Computed values

| Crystal | Symmetry | Functional | Result |
|---|---|---|---|
| monoclinic F₆H₂Mg | C2/c | r2SCAN + spin-orbit coupling | VB spin splitting 0.00 meV; coefficient α of the SOC-induced valence-band spin splitting 0.00 eV Å; conduction band spin-splitting energy 0.00 meV; conduction band spin splitting parameter α_c 0.00 eV Å |
| C12H8N6O2S2 | P-1 | r2SCAN + spin-orbit coupling | VB spin splitting 0.00 meV; coefficient α of the SOC-induced valence-band spin splitting 0.00 eV Å; conduction band spin-splitting energy 0.00 meV; conduction band spin splitting parameter α_c 0.00 eV Å |
| trigonal O₆PoPtSr | P312 | r2SCAN + spin-orbit coupling | VB spin splitting 130 meV; conduction band spin-splitting energy 13 meV; conduction band spin splitting parameter α_c 0.20 eV Å |
| monoclinic BiCr₂CsO₈ | C2/m | r2SCAN + spin-orbit coupling | VB spin splitting 0.00 meV; coefficient α of the SOC-induced valence-band spin splitting 0.00 eV Å; conduction band spin-splitting energy 0.00 meV; conduction band spin splitting parameter α_c 0.00 eV Å |
| rhombohedral AcB₂O₆Rh | R3̄ | r2SCAN + spin-orbit coupling | VB spin splitting 0.00 meV; coefficient α of the SOC-induced valence-band spin splitting 0.00 eV Å; conduction band spin-splitting energy 0.00 meV; conduction band spin splitting parameter α_c 0.00 eV Å |
| monoclinic MgO₁₁P₄ | P2₁/c | r2SCAN + spin-orbit coupling | VB spin splitting 0.00 meV; coefficient α of the SOC-induced valence-band spin splitting 0.00 eV Å; conduction band spin-splitting energy 0.00 meV; conduction band spin splitting parameter α_c 0.00 eV Å |
| La2BiCuS5 | Pnma | r2SCAN + spin-orbit coupling | VB spin splitting 0.00 meV; coefficient α of the SOC-induced valence-band spin splitting 0.00 eV Å; conduction band spin-splitting energy 0.00 meV; conduction band spin splitting parameter α_c 0.00 eV Å |
| orthorhombic BeCuRbSe₂ | Cmme | r2SCAN + spin-orbit coupling | VB spin splitting 0.00 meV; coefficient α of the SOC-induced valence-band spin splitting 0.00 eV Å; conduction band spin-splitting energy 0.00 meV; conduction band spin splitting parameter α_c 0.00 eV Å |
| spinel Al₂CdSe₄ | - | r2SCAN + spin-orbit coupling | VB spin splitting 0.00 meV; coefficient α of the SOC-induced valence-band spin splitting 0.00 eV Å; conduction band spin-splitting energy 0.00 meV; conduction band spin splitting parameter α_c 0.00 eV Å |
| triclinic NaMg₂(SO₃)₂(OH)·H₂O | P1̄ | r2SCAN + spin-orbit coupling | VB spin splitting 0.00 meV; coefficient α of the SOC-induced valence-band spin splitting 0.00 eV Å; conduction band spin-splitting energy 0.00 meV; conduction band spin splitting parameter α_c 0.00 eV Å |
| trigonal FSbSe | P3m1 | r2SCAN + spin-orbit coupling | VB spin splitting 94 meV; conduction band spin-splitting energy 21 meV; conduction band spin splitting parameter α_c 0.62 eV Å |
| monoclinic C₈H₁₂ClNO₂ | Cc | r2SCAN + spin-orbit coupling | VB spin splitting 0.00 meV; conduction band spin-splitting energy 0.00 meV |
| BaAu2SnS4 | I222 | r2SCAN + spin-orbit coupling | VB spin splitting 23 meV; coefficient α of the SOC-induced valence-band spin splitting 0.30 eV Å; conduction band spin-splitting energy 7 meV; conduction band spin splitting parameter α_c 0.26 eV Å |
| orthorhombic O₈SbTlV₂ | Pnma | r2SCAN + spin-orbit coupling | VB spin splitting 0.00 meV; coefficient α of the SOC-induced valence-band spin splitting 0.00 eV Å; conduction band spin-splitting energy 0.00 meV; conduction band spin splitting parameter α_c 0.00 eV Å |
| trigonal Ba₃O₉SnTa₂ | P3̄m1 | r2SCAN + spin-orbit coupling | VB spin splitting 0.00 meV; coefficient α of the SOC-induced valence-band spin splitting 0.00 eV Å; conduction band spin-splitting energy 0.00 meV; conduction band spin splitting parameter α_c 0.00 eV Å |
| RaTlBi | P3m1 | r2SCAN + spin-orbit coupling | VB spin splitting 450 meV; conduction band spin-splitting energy 490 meV |
| monoclinic C₄H₁₂GaNO | P2₁/c | r2SCAN + spin-orbit coupling | VB spin splitting 0.00 meV; coefficient α of the SOC-induced valence-band spin splitting 0.00 eV Å; conduction band spin-splitting energy 0.00 meV; conduction band spin splitting parameter α_c 0.00 eV Å |
| trigonal Ba₃O₉TiZr₂ | P3̄m1 | r2SCAN + spin-orbit coupling | VB spin splitting 0.00 meV; coefficient α of the SOC-induced valence-band spin splitting 0.00 eV Å; conduction band spin-splitting energy 0.00 meV; conduction band spin splitting parameter α_c 0.00 eV Å |
| C18H20Ag2N4O6S2 | P-1 | r2SCAN + spin-orbit coupling | VB spin splitting 0.00 meV; coefficient α of the SOC-induced valence-band spin splitting 0.00 eV Å; conduction band spin-splitting energy 0.00 meV; conduction band spin splitting parameter α_c 0.00 eV Å |
| monoclinic C₄₂H₂₂N₈O₂ | C2 | r2SCAN + spin-orbit coupling | VB spin splitting 0.00 meV; conduction band spin-splitting energy 0.00 meV |
| hexagonal AsCaCu | P6₃/mmc | r2SCAN + spin-orbit coupling | VB spin splitting 0.00 meV; coefficient α of the SOC-induced valence-band spin splitting 0.00 eV Å; conduction band spin-splitting energy 0.00 meV; conduction band spin splitting parameter α_c 0.00 eV Å |
| monoclinic InNa₂SbSe₄ | P2/m | r2SCAN + spin-orbit coupling | VB spin splitting 0.00 meV; coefficient α of the SOC-induced valence-band spin splitting 0.00 eV Å; conduction band spin-splitting energy 0.00 meV; conduction band spin splitting parameter α_c 0.00 eV Å |
| tetragonal HInO₅PRb | P4₃2₁2 | r2SCAN + spin-orbit coupling | VB spin splitting 10 meV; conduction band spin-splitting energy 0.00 meV |
| alpha-hexacelsian (Al₂BaO₈Si₂) | - | r2SCAN + spin-orbit coupling | VB spin splitting 0.00 meV; coefficient α of the SOC-induced valence-band spin splitting 0.00 eV Å; conduction band spin-splitting energy 0.00 meV; conduction band spin splitting parameter α_c 0.00 eV Å |
| tetragonal I₄K₂Yb | I4/mmm | r2SCAN + spin-orbit coupling | VB spin splitting 0.00 meV; coefficient α of the SOC-induced valence-band spin splitting 0.00 eV Å; conduction band spin-splitting energy 0.00 meV; conduction band spin splitting parameter α_c 0.00 eV Å |
| triclinic LiO₁₆Rb₃Ti₇ | P1 | r2SCAN + spin-orbit coupling | VB spin splitting 0.00 meV; conduction band spin-splitting energy 17 meV |
| monoclinic BaO₁₀Si₃Y₂ | P2₁/m | r2SCAN + spin-orbit coupling | VB spin splitting 0.00 meV; coefficient α of the SOC-induced valence-band spin splitting 0.00 eV Å; conduction band spin-splitting energy 0.00 meV; conduction band spin splitting parameter α_c 0.00 eV Å |
| C10H16O3 | P21 | r2SCAN + spin-orbit coupling | VB spin splitting 0.00 meV; conduction band spin-splitting energy 0.00 meV |
| tetragonal Lu₂O₅Se₂Ti₂ | I4/mmm | r2SCAN + spin-orbit coupling | VB spin splitting 0.00 meV; coefficient α of the SOC-induced valence-band spin splitting 0.00 eV Å; conduction band spin-splitting energy 0.00 meV; conduction band spin splitting parameter α_c 0.00 eV Å |
| hexagonal BaRbSb | P6₃/mmc | r2SCAN + spin-orbit coupling | VB spin splitting 0.00 meV; coefficient α of the SOC-induced valence-band spin splitting 0.00 eV Å; conduction band spin-splitting energy 0.00 meV; conduction band spin splitting parameter α_c 0.00 eV Å |
| monoclinic AuSbSe₃ | C2/m | r2SCAN + spin-orbit coupling | VB spin splitting 0.00 meV; coefficient α of the SOC-induced valence-band spin splitting 0.00 eV Å; conduction band spin-splitting energy 0.00 meV; conduction band spin splitting parameter α_c 0.00 eV Å |
| orthorhombic CsF₅Si | Imm2 | r2SCAN + spin-orbit coupling | VB spin splitting 0.00 meV; conduction band spin-splitting energy 0.00 meV |